We ran GGA-PBEsol on BeZnTeS in Cm and found that its volume is 21 Å³ per atom.

We ran GGA-PBEsol on the (10-10) surface of wurtzite LiBr in P63mc (3.6 Å film) and found that its surface energy is 0.2 J/m².

When Ni substituting for Ir in Y2IrRh in Fm-3m (1 in 8) is calculated with vdW-DF2, the substitution energy is 1.1 eV.

When Ag₂CaSiSe₄ (100) in I222 (film thickness 7.0 Å) is calculated with r2SCAN+D3(BJ) (remark: doubtful: the cells may differ in a second way, such as a distortion that only some of them made, so their differences needn't come from the stated change), the surface energy is 0.3 J/m².

We ran PET-OMAD-S (machine-learned potential) on Pt₄Rh₄TiSc₃Mg₄ in P-42m and found that its formation energy is -0.9 eV per atom.

We ran HSE on the point defect Sn_Ge in Ti₄GeN₃ in P6₃/mmc (25% Sn doping) and found that its density of states within about 0.4 eV of the Fermi level is 0.369 states/eV per atom.

When Bi4Se3SCl4 in Pm is calculated with PET-OMat-S+D3(BJ) (machine-learned potential), the formation energy is -0.8 eV per atom.

We ran GGA-PBEsol on the point defect V_Se⁰ (site 4 of 5) in ordered CdSe₀.₆₂₅Te₀.₃₇₅ in P3m1 (48-atom simulation cell, with respect to the elemental phases) and found that its formation energy is 2.9 eV.

We ran DFT-LDA on the point defect Mg_Pd in cubic PdSe₂ (site fraction 1/8) (remark: doubtful: it includes the strain energy of another functional's geometry) and found that its substitution energy is -1.3 eV.

We ran HSE on Ti substituting for In in YInO3 in P63cm (1 in 6) and found that its calculated gap between filled and empty levels is 0.000 eV.

We ran HSE on RbTlI₂ (rubidium thallium iodide) in R3m and found that its calculated smallest direct gap is 3.687 eV and its hole mass (harmonic mean over directions) is 1.634 m_e.

We ran LAK on ordered W₀.₇₅Mo₀.₂₅SeTe in P-6m2 and found that its calculated widest gap near the Fermi level is 0.620 eV and its calculated gap between filled and empty levels is 0.620 eV.